Simulation summary

When the etch step (*O)3SiF + HF(g) + H2O(g) → (*O)2SiF2 + *OH + H2O(g) (HF breaking the Si-O back bond, with H2O as the proton's relay) on a-SiO2 with 4.1 OH/nm² (Si site with initial d(Si–F) = 1.59 Å and d(Si–O) = 1.60, 1.62, 1.63 Å, 1.45 nm² supercell) is calculated with ωB97M-V//r2SCAN+rVV10 (remark: r2SCAN+rVV10 missed its lab check on barriers; a higher saddle may lie on the way; one patch of a glass that a learned potential made; one site of one small amorphous model; the reference surface relaxed to a lower form; the surface is metastable, as it has a lower form), the ΔE‡ relative to the adsorbed state is 0.74 eV, the ETS − E_separated reactants is -0.47 eV and the barrier for the reverse step, starting from the adsorbed products is 1.15 eV.